Within r²SCAN, triclinic Co14Pd2Si16C in #1 (NSP calculation) is found to have a ΔHf of -0.33 eV atom⁻¹.
Within r²SCAN, Ca4Mg3 in I4/mmm is found to have a D_calc of 1.68 g/cm^3, an energy relative to competing phases of 18 meV/atom, a cohesive energy of 2.00 eV atom⁻¹ and a N(EF) of 0.83 per eV per atom.
The (021) facet of monoclinic ordered In0.125Ga0.875N in #8 was studied in r2SCAN+rVV10, where its surface energy γ equals 1.96 J/m².
tetragonal Pt4Cu3Sn in #139 was studied in r²SCAN, where its D_calc equals 15.57 g/cm^3, its energy relative to competing phases equals 20 meV/atom, its cohesive energy equals 4.99 eV atom⁻¹ and its N(EF) equals 0.34 per eV per atom.
tetragonal BaSr3Bi2O in #107 was studied in r²SCAN, where its incompressibility equals 36 GPa.
monoclinic Fe4Ga13 in #12 was studied in r²SCAN, where its shear elastic modulus equals 50 GPa and its Young modulus equals 125 GPa.
Within HSE06, monoclinic SnTeS in #14 is found to have a calculated band gap Eg of 1.69 eV.
Within r2SCAN+U, triclinic Y24Cu7RuO48 in #1 is found to have a shear elastic modulus of 67 GPa and a Young modulus of 176 GPa.
Within r2SCAN+rVV10, the (010) facet of orthorhombic BaRhZn3 in #74 is found to have a WF of 2.64 eV.
Within HSE06, a neutral Te-site vacancy (V(Te)) in tetragonal Cu2MgSnTe4 in #121 (Te-rich chemical potentials) is found to have an energy of formation of 1.76 eV.
Pd on Ag's site in Ag3Sn2Si3P6 in I-43m was studied in a hydrogen-like model (on r2SCAN+rVV10's band mass) (remark: a hydrogen-like estimate), where its distance of the deepest charge transition level from the closer band edge equals 0.03 eV and its EA − EV of the dopant equals 0.03 eV.
D022 HfAl3 in I4/mmm was studied in r²SCAN, where its calculated band gap Eg equals 0.00 eV.